At the DFT (r2SCAN) level, ZrTiBi (space group #139) shows a shear modulus of 26 GPa and a Young's modulus of 72 GPa. At the DFT (r2SCAN) level, Gd2Co3Ru3B4 (space group #191) shows a largest atomic moment of 7.05 μB, a magnetisation of 1.10 T, a size of the spin polarisation at Fermi level of 44 % and a lead of parallel spins over the best other order of 22 meV per magnetic atom. At the DFT (r2SCAN) level, CaCo5 (space group #191) shows a largest atomic moment of 1.98 μB, a magnetisation of 1.21 T, a size of the spin polarisation at Fermi level of 73 % and a lead of parallel spins over the best other order of 168 meV per magnetic atom. According to DFT (r2SCAN), EuMnB4 (space group #65) (remark: the magnetic order is undecided) has a largest atomic moment of 6.42 μB, a magnetisation of 1.33 T, a size of the spin polarisation at Fermi level of 62 % and a lead of parallel spins over the best other order of -80.3 meV per magnetic atom. According to DFT (r2SCAN), Li2ReAl (space group #129) has a bulk modulus of 48 GPa. According to hybrid DFT (HSE06), Na3AlAs2 (space group Ibam) has a computed band gap of 1.6 eV. According to DFT (r2SCAN), KAu3Se2 (space group #164) has an energy of formation of -0.5 eV per atom. At the r²SCAN+rVV10 level, LuHfN2Br (space group R-3m) shows an energy of formation of -2.1 eV per atom. According to hybrid DFT (HSE06), K4WO4Te (space group #6) has a computed least direct gap of 3.08 eV. At the DFT (r2SCAN) level, K2CS3 (space group #15) shows a density of 1.59 g/cm³ and a cohesive energy of 3.67 eV/atom. At the DFT (r2SCAN) level, trigonal KLiSO4 shows a net moment of 0.0 μB per atom. According to DFT (r2SCAN), YMn4In (space group #216) has a net moment of 0.0 μB per atom. At the hybrid DFT (HSE06) level, KFeO2 (space group #33) shows a band gap by HSE06 of 4.72 eV. According to r²SCAN+rVV10, CsThCl3F2 (space group Pnma) has a volume of 27 Å³ per atom. At the DD-r²SCANH level, NaLi5(CO3)3 (space group #1) shows a computed band gap of 10.0 eV. At the r²SCAN+U level, Li4Fe3RuO8 (space group R-3m) shows a net moment of 1.0 μB per atom. At the DFT (r2SCAN) level, Li2SrRh2 (space group #139) shows a net moment of 0.2 μB per atom. According to r²SCAN+rVV10, AcZnGe (space group #187) has a shear modulus of 55 GPa and a Young's modulus of 131 GPa. At the DFT (r2SCAN) level, Mn2GeO6 (space group #162) shows a shear modulus of 150 GPa and a Young's modulus of 377 GPa. At the r²SCAN+U level, Na2GeO3 (space group #36) shows a net moment of 0.0 μB per atom. At the DFT (r2SCAN) level, KNaS (space group #62) shows a computed band gap of 3.2 eV. In experiments on ZrS2 (P-3m1), the density is 3.87 g/cm³ (C6 (CdI2 type), 298 K) and the cohesive energy is 5.98 eV per atom (heats of formation). At the DFT (PBE) level, 1T-ZrS2 (space group P-3m1) shows a density of 3.24 g/cm³, an energy above competing phases of -52 meV/atom and a cohesive energy of 5.67 eV/atom. At the DFT (r2SCAN) level, Ba2LuBiO6 (space group #148) shows a density of 8.09 g/cm³, an energy above competing phases of -98 meV/atom and a cohesive energy of 5.45 eV/atom. At the r²SCAN+rVV10 level, NaOH·2H2O (space group #8) shows a net moment of 0.0 μB per atom.